First-principles data

scheelite SrWO4 [I41/a] / HSEsol / magnetic moment: 0.0 μB/atom